| crystal | symmetry | case | functional | result |
|---|---|---|---|---|
| alpha-quartz SiO2 | P3221 | As on Si's site next to interstitial O, charge -1, C1 symmetry, atom: the defect's O, with 1 Si and 1 As as neighbours | PBEsol at r2SCAN's lattice | largest wavenumber from the one-atom partial Hessian (rest of the 72-site supercell frozen, one k-point) 687 cm^-1 |
| baddeleyite-type hafnium oxide | - | Ca on the Hf site neighboring C on the O site, charge +2, at a 3-fold site of O, C1 symmetry, atom: the defect's C, with 2 O, 3 Hf and 1 Ca as neighbours | r²SCAN | Einstein frequency along the stiffest axis (all other atoms fixed) 1065 cm^-1; Einstein wavenumber along the intermediate principal axis (all other atoms fixed) 943 cm^-1; ν̃_E (softest axis, all other atoms fixed) 451 cm^-1 |